DFT results

HSE run on Ba2OsO6 (space group Fm-3m) finished: theoretical smallest valence-to-conduction band separation at the same k-point = 2.28 eV, theoretical Eg^SOC = 2.20 eV, theoretical smallest direct gap including spin–orbit coupling (SOC) = 2.25 eV
HSE run on InCrS3 (space group Cmc2_1) finished: theoretical smallest valence-to-conduction band separation at the same k-point = 2.28 eV
HSE run on K3La2CeTe6 (space group C2/m) finished: theoretical smallest valence-to-conduction band separation at the same k-point = 2.59 eV
HSE run on Hg3SiTe2F6 (space group C2/m) finished: theoretical smallest valence-to-conduction band separation at the same k-point = 3.35 eV, theoretical Eg^SOC = 3.03 eV, theoretical smallest direct gap including spin–orbit coupling (SOC) = 3.28 eV